Simulation summary

Compound	Symmetry	Case	Method	Result
TaNb3Ga2	Cmmm	-	r2SCAN meta-GGA	electric field gradient Vzz at Ta 7.91 ×10²¹ V/m²; (Vxx − Vyy)/Vzz at the Ta site 0.70; magnitude of e²qQ/h at the Ta site 606 MHz; highest zero-field quadrupole resonance frequency of the Ta nuclei 123 MHz; electric field gradient Vzz at Ga -1.82 ×10²¹ V/m²; (Vxx − Vyy)/Vzz at the Ga site 0.09
Sc4IrAg3	R-3m	193Ir Mössbauer spectrum	r2SCAN meta-GGA	Ir isomer shift δ (vs. Ir metal) 2.01 mm/s
CrTaTe4	C2/m	-	HSE06 hybrid DFT	calculated energy gap 0.0 eV
RbKMnSe2S	C2/m	-	r2SCAN+rVV10	me* 4.00 m_0